Simulation summary

Mg2PdO4 in Imma
functional: r2SCAN
Tr(κL)/3 of the isotopically pure material at room temperature (BTE, r2SCAN functional): 40.60 W/mK
relative weight of four-phonon processes in the scattering of heat-conducting phonons at room temperature (r2SCAN Boltzmann transport): 3 %

Cs2S2O7 in C2
functional: r2SCAN
calculated Kane parameter Ep for the transition across the lowest direct bandgap: 0.00 eV

Sc2CI in P6_3/mmc
functional: r2SCAN
density ρ: 5.03 g/cc
cohesive energy of the solid: 5.13 eV atom⁻¹
DOS(EF): 0.65 per eV per atom

NaSbP2S6 in P2_1
functional: DD-r2SCANH with spin-orbit coupling
energy by which the lowest direct gap exceeds the band gap with the DD-r2SCANH functional: 0.11 eV